We ran ωB97M-V/C-PCM//B3LYP-D4 on the aqueous oxidation of the Si-Si bond of SiF3-SiH(SiH3)2 (a cluster model of silicon) by HO2⁻ (3 further explicit waters, etchant at 1 mol/L, multistep oxidation) (remark: this method missed its lab check; the change with temperature is unreliable; another path, with a much lower barrier, may be taken instead) and found that its log10 of the reaction rate per bond in 1/s from the Eyring equation at 80 °C with 1 M etchant is 6.2. We ran ωB97M-V/C-PCM//B3LYP-D4 on the aqueous oxidation of the Si-H bond of Si(SiH3)2(OH)-H (a cluster model of silicon) by peracetic acid with HF (3 further explicit waters, etchant at 1 mol/L, its parts already together, multistep oxidation) (remark: this method missed its lab check; the change with temperature is unreliable) and found that its log10 k (Eyring, per bond, k in s⁻¹, 80 °C, 1 M preassociated etchant) is -4.6. When the aqueous oxidation of the Si-Si bond of Si(OH)3-SiH2BH3⁻ (a cluster model of boron-doped silicon) by HO2⁻ (1 M etchant, +3 explicit H2O, multi-step oxidation) is calculated with LC-ωPBE-D3(BJ)/SMD//B3LYP-D4 (remark: this method missed its lab check; the change with temperature is unreliable; continuum solvation is poor at so high a charge), the log10 of the reaction rate per bond in 1/s from the Eyring equation at 80 °C with 1 M etchant is -0.2. We ran LC-ωPBE-D3(BJ)/SMD//B3LYP-D4 on the aqueous cleavage of the Si-O bond of Si(OH)3-OSO2OH (a cluster model of SiO2 in sulfuric acid) by OH⁻ with N(CH3)4⁺ (3 extra explicit H2O, [preassociated etchant] = 1 M, associative mechanism) (remark: this method missed its lab check; the change with temperature is unreliable; rough, as its top isn't a saddle) and found that its log10 k (Eyring, per bond, k in s⁻¹, 80 °C, 1 M preassociated etchant) is 6.4.